Calculated properties

## β-phase Si3N4 (0001) surface functionalized with NH2 at 6.0 groups/nm² and NH at 6.0 groups/nm², etch step (*N)2(*NH)Si(SH) + HF(g) + H2O(g) → (*N)2SiF(SH) + *NH2 + H2O(g) (HF breaking the Si-N back bond (to *NH), with H2O as the proton's relay), periodic slab with a lateral area of 1.50 nm²
HSE06-D3(BJ)//r2SCAN+rVV10 results
remark: r2SCAN+rVV10 missed its lab check on barriers; a higher saddle may lie on the way; a proton is already shared or passed in the adsorbed state; the path runs on past a lower adduct
activation barrier (from the adsorbed state): 2.24 eV
overall barrier (largest rise from any state to a later one, desorption included): 2.69 eV

## hafnium(IV) oxide (space group Pca21, No. 29), nitrogen at the oxygen position paired with silicon at the hafnium position (NO–SiHf), charge 0, spin 1/2, on the O site with 3 Hf at a mean 2.10 Å, about C1 symmetry, nucleus: O with 1 Si at 1.73 Å and 2 Hf at 2.19 to 2.46 Å, 2.4 Å from the atom with the most spin
HSE results
remark: this charge is never the stable one; the electron may be partly the host's own
principal ¹⁷O hyperfine value (smallest in size): -17.7 MHz
principal ¹⁷O hyperfine value (middle in size): -18.2 MHz
principal ¹⁷O hyperfine value (largest in size): -54.9 MHz
core-polarization part of the isotropic ¹⁷O hyperfine coupling: 9.85 MHz

## IGZO (space group R3m, No. 160), boron at the gallium position (BGa), ordered structure, neutral charge state, defect concentration 1×10²⁰ cm⁻³
PBEsol (partly with r2SCAN force constants) + T-matrix and Boltzmann transport results
remark: the same calculation in r2SCAN missed its lab check; the real, disordered material conducts heat much less well
mean phonon-defect scattering rate from the mass change alone (1.5 THz): 0.37 ns⁻¹

## the aqueous cleavage of the In-P bond of In(OH)2(H2O)-PH2 (a cluster model of InP) by acid hydrolysis with H3O⁺, 2 further explicit waters, etchant at 1 mol/L, hydrolysis
DLPNO-CCSD(T)/CBS//B3LYP-D4 plus ωB97M-V/SMD solvation results
remark: this method missed its lab check; the metal has fewer neighbors than in many solids, so may react far more easily than its film; the metal may hold too few waters; ωB97M-V's barriers on metals are below measured ones
Gibbs energy barrier at 25 °C (largest rise from the reactants or any minimum reached first): 89.3 kJ/mol
log10 of the Eyring rate per bond in s⁻¹ (25 °C, 1 mol/L of etchant): -2.9

## Ir in place of one Ti atom 1.3 Å below the Al-terminated γ-TiAl(110) surface, indices of the four-atom cell
rev-vdW-DF2 results
remark: this method missed its lab check on pure metals
substitution energy (Ir taken from solid Ir, Ti returned to solid Ti): -1.00 eV
segregation energy (from the like site 4.2 Å deep, negative if this site is favored): -0.52 eV

## Ti(0001) with one Ti atom 2.2 Å below the surface replaced by Ni
rev-vdW-DF2 results
remark: magnetic, but relaxed without spin
height of Ni above the clean surface's top atoms: -2.36 Å
displacement of Ni from the lattice site: 0.20 Å
distance from Ni to the nearest Ti: 2.46 Å
Bader charge of Ni: -1.62 e
largest displacement of a host atom: 0.51 Å

## dipalladium silicide (space group P-62m, No. 189), vacancy-mediated germanium diffusion, substituting for Pd, as a complex with a vacant Pd site
RPBE on r2SCAN geometries results
remark: the same calculation in r2SCAN missed its lab check
activation energy of diffusion at a fixed vacancy concentration: 0.58 eV

## non-crystalline Ga-Zn oxide of metal composition Ga:Zn = 2:1, O atom (neighbours Ga at 1.86 Å (which has 4 O), Ga at 1.87 Å (4 O), Ga at 1.92 Å (4 O); 3.98 Å from the defect) at an O vacancy holding one H (charge +1; as H on metal; the missing O was bonded to 2 Ga and 1 Zn; nearest metals Ga at 1.7 Å, Zn at 2.0 Å, Ga at 2.5 Å, Zn at 2.9 Å and Ga at 3.1 Å)
r2SCAN ΔSCF results
remark: not checked against measurements; a learned potential made the glass; includes a lasting rearrangement of the glass; without the cell's charged background, about 0.2 eV higher per unit of positive charge
core-level O 1s binding-energy shift (relative to its element's mean in the defect-free film): 0.43 eV

## N2H4 adsorbed on Ge(100)-(2×1), with one Cl on each dimer atom, coverage 0.78 per nm², intact
RPBE-D3//r2SCAN+rVV10 results
remark: not checked against measurements
adsorption energy (negative if bound): -0.46 eV

## fluorosilicate glass (SiOF) with 7 atomic percent fluorine (model composition Si36F8O68), reaction Si-O + H2S → Si-SH + H-O of one molecule with one Si-O bond, for one 1.63 Å Si–O bond chosen for its low-energy transition state, attacked Si coordinated by 4 O, leaving O by 2 Si, Si–O–Si angle 132°
PBE0-D3(BJ) on r2SCAN+rVV10 geometries results
remark: not checked against measurements; the glass is a bond-switching model
energy of the molecule beside the bond before it reacts (relative to the free gas and the empty glass): -0.48 eV

## Si-terminated tetragonal MoSi2(112) with 2.4 (CH3)3CN per nm² preadsorbed plus adsorbed atomic I, simulation cell of 1.65 nm² in the surface plane
optB88-vdW//rev-vdW-DF2 results
remark: the same calculation in rev-vdW-DF2 missed its lab check on clean surfaces
adsorption energy (negative if bound): -2.57 eV

## amorphous In-Ga-Zn-O (In:Ga:Zn = 1:1:2), In atom (with a share of the trapped electrons; neighbours O at 2.11 and 2.16 Å; nearest metal Ga at 3.18 Å; 2.97 Å from the defect) at interstitial H (charge -1; as a hydroxyl; nearest metals Ga at 2.3 Å, Zn at 2.4 Å, In at 3.0 Å, Ga at 3.1 Å and In at 3.1 Å)
LAK ΔSCF on r2SCAN geometries results
remark: not checked against measurements; a learned potential made the glass; it may ionize in a larger cell; metals trap two of the electrons, and in HSE06 such forms are almost never as stable as charge +1; without the cell's charged background, about 0.2 eV higher per unit of positive charge
core-level In 3d binding-energy shift (relative to its element's mean in the defect-free film): -0.79 eV

## amorphous-phase In2O3, In atom (with a share of the trapped electrons; neighbours O at 2.11, 2.23, 2.23, 2.28 and 2.42 Å; nearest metal In at 3.22 Å; 1.95 Å from the defect) at an O vacancy (charge 0; the missing O was bonded to 4 In; nearest metals In at 1.8 Å, In at 1.9 Å, In at 2.2 Å, In at 2.9 Å and In at 3.5 Å)
r²SCAN results
remark: such values missed their lab check, which had only other elements; a learned potential made the glass; it may ionize in a larger cell
quadrupole coupling C_Q of ¹¹⁵In: 69 MHz
field-gradient asymmetry η: 0.23

## SiO2 on polar 4H-SiC surfaces, O vacancy (charge +2; 2.5 Å into the amorphous SiO2 from the interface at the C face (000-1) of 4H-SiC; nearest its centre are Si at 2.1 Å, O at 2.2 Å and O at 2.6 Å) in a stack
PBEsol on HSE06 geometries results
remark: atoms' shifts narrowly missed their lab check; one small model of the interface; atoms move off their sites
initial-state Si 2p binding-energy shift caused by the defect (one atom 2.1 Å from the defect's centre): 1.86 eV
initial-state O 1s binding-energy shift caused by the defect (one atom 2.2 Å from the defect's centre): 2.17 eV
initial-state O 1s binding-energy shift caused by the defect (one atom 2.6 Å from the defect's centre): 1.20 eV
initial-state O 1s binding-energy shift caused by the defect (one atom 2.8 Å from the defect's centre): 1.90 eV
initial-state O 1s binding-energy shift caused by the defect (one atom 2.9 Å from the defect's centre): 1.59 eV
initial-state Si 2p binding-energy shift caused by the defect (one atom 3.0 Å from the defect's centre): 1.93 eV

## amorphous In-Ga-Zn-O (In:Ga:Zn = 1:4:1), O atom (bonded to 1 In and 2 Ga at 1.85 to 2.10 Å), quenched sample no. 6, free of defects
HSE06 on r2SCAN geometries results
remark: such values missed their lab check; a learned potential made the glass
quadrupole coupling C_Q of ¹⁷O: 6.40 MHz

## the reaction C2H4* → CH2CH* + H* on Al-terminated D023-ZrAl3(110)
rev-vdW-DF2 results
C-H distance in the transition state (breaking bond): 1.57 Å
magnitude of the transition state's imaginary frequency (rigid slab): 602 cm-1
net Bader charge on the adsorbate in the transition state: -1.51 e
zero-point correction to the forward barrier: -0.16 eV